crystal; space group; case; theory; remark; result; measured
(100) sodium hemiphosphate surface; P21/c; outermost layer H, subsurface H and O, from the bulk band edges; HSE06; -; valence band maximum below the vacuum level 9.21 eV; -
Zn3In2Se6; R3; native Se interstitial; r2SCAN+rVV10 with HSE06 band edges; -; "unpaired-electron count n_unp at a net charge of +2 0.00; unpaired-electron count n_unp at a net charge of +1 1; unpaired-electron count n_unp at a net charge of 0 0.00"; -
GdGa0.5Al0.5O3; Pnma; randomly substituted solid solution; r2SCAN; -; "mixing enthalpy 6.5 meV/atom; alloy interaction parameter 0.131 eV per shared site; spin magnetisation per atom 0.00 Bohr magnetons per atom; density 7.79 g/cc; relative excess volume V^E/V_Vegard 0.2 %"; -
Sr6SnO8; Fm-3m; O-site vacancy, 24e site (0.21, 0, 0); r2SCAN with HSE06 band edges; further charges may be stable; "ZPL for capture of a valence-band hole (initial charge state +1) 2.48 eV; E_rel (h⁺ capture at q = +1) 0.96 eV; ⟨ħω⟩ (h⁺ capture, initial q = +1) 43 meV; lower bound on the Huang–Rhys factor S for hole capture in charge state +1 22.6; ΔE_b (classical, nonradiative hole capture, q = +1) 0.60 eV; luminescence peak if a centre of charge +1 captures a hole radiatively 1.52 eV"; -
(111) barium hexaboride surface; Pm-3m; outermost layer 3 B, subsurface Ba; r2SCAN; -; E_vac − E_F 3.82 eV; BaB6 (Pm-3m): work function = 3.45 eV (Richardson constant 16 A/cm2K2)
Y0.625Gd0.375VO3; Pnma; randomly substituted solid solution; r2SCAN+U; -; mean atomic volume 11.4 A^3/atom; -
La3GaO6; Cmc21; La-site vacancy, 8b site (0.19, 0.39, 0.04); r2SCAN with HSE06 band edges; -; "E(+3/+2) - E_VBM 0.24 eV; E_CBM - E(+3/+2) 5.24 eV; E(+2/+1) - E_VBM 0.75 eV; E_CBM - E(+2/+1) 4.73 eV; E(+1/0) - E_VBM 1.06 eV; E_CBM - E(+1/0) 4.42 eV"; -
LaMg9Rh3; C2/m; Mg hopping between interstitial positions, path: the easiest; r2SCAN on a learned potential's paths; -; E_m 0.13 eV; -
pyrochlore lutetium titanate; -; -; r2SCAN; -; mean atomic volume 11.4 A^3/atom; -
SrZn2F6; C2/m; (110) surface, ending in F over F and Zn; r2SCAN; -; γ_surf 0.44 J m⁻²; -
α-niobium dioxide; I41/a; neutral O-site vacancy, Wyckoff site 16f, x = 0.13, y = 0.01, z = 0.26, O-rich chemical potential; r2SCAN; -; defect formation energy 6.11 eV; -
hexagonal lanthana; P-3m1; Sr-Sr pair (Sr_La–Sr_La); PBE0; -; association energy for (Sr_La-Sr_La)′′ formed from Sr_La′ + Sr_La′ (isolated defects minus complex) -0.09 eV; -
strontium pyroniobate; Cmc21; neutral Nb-site vacancy, 4a site (0, 0.34, 0.47), Nb-rich conditions; r2SCAN; -; defect formation energy 13.57 eV; -
Ba2La(CO3)3F; P21/m; (013) surface, ending in F over 4 O; r2SCAN; -; "position of filled surface states above the valence band edge 0.20 eV; scalar surface stress ½ Tr f (positive if tensile) 0.6 N/m"; -
(100) K2VO2F3 surface; Pnma; outermost layer 2 O, subsurface K, F, V and KF; r2SCAN; -; γ_surf 0.31 J m⁻²; -
(001) Co(VO)2(PO4)2 surface; P21/c; outermost layer O (out of O2P), subsurface O, V, O, OP (out of O2P) and O, from the bulk band edges; r2SCAN+U; -; valence band maximum below the vacuum level 8.83 eV; -
cristobalite-type boron phosphate; -; Si-for-B substitution; HSE06; -; "E(+1/-1) - E_VBM 6.62 eV; E_CBM - E(+1/-1) 2.89 eV; E(-1/-2) - E_VBM 8.36 eV; E_CBM - E(-1/-2) 1.16 eV; E(-2/-3) - E_VBM 9.05 eV; E_CBM - E(-2/-3) 0.46 eV"; -
lead tetraborate; Pmn21; Bi-for-Pb substitution, in the growth environment that most promotes this defect; r2SCAN with HSE06 band edges; further charges may be stable; "formation energy in the +1 charge state with the Fermi level at the valence band maximum -2.44 eV; formation energy in the 0 charge state with the Fermi level at the valence band maximum 1.83 eV; formation energy in the -1 charge state with the Fermi level at the valence band maximum 6.82 eV"; -
aluminum nitride; -; Li-Sc pair (Li_Al–Sc_Al); HSE06; -; "total magnetic moment in charge state 0 2 Bohr magnetons; total magnetic moment in charge state -1 1 Bohr magnetons; total magnetic moment in charge state -2 0 Bohr magnetons"; -
Cu1.5Co0.5MnSn; Fm-3m; randomly substituted solid solution; r2SCAN; -; formation energy per atom -0.03 eV/atom; -
Zn4O(AsO4)2; P21/c; As on the Zn site, 4e site at (0.4, 0.02, 0.85), most favorable growth conditions for the defect; r2SCAN with HSE06 band edges; further charges may be stable; formation energy in the +1 charge state with the Fermi level at the valence band maximum -0.88 eV; -
galena (PbS); Fm-3m; Li on Pb's site; HSE06; -; "E(0/-1) - E_VBM 0.00 eV; E_CBM - E(0/-1) 0.81 eV"; -
Cr0.367Ge0.633Te; R3m; randomly substituted solid solution; r2SCAN+rVV10; -; "average first-neighbour Ge–Te interatomic distance 2.95 Å; average first-neighbour Cr–Te interatomic distance 2.88 Å"; -
KBrO4; Pnma; (100) surface, ending in O (out of 3 O) over Br, 2 O (out of 3 O), K, O, O, K and 3 O, from the bulk band edges; r2SCAN; -; valence band maximum below the vacuum level 8.95 eV; -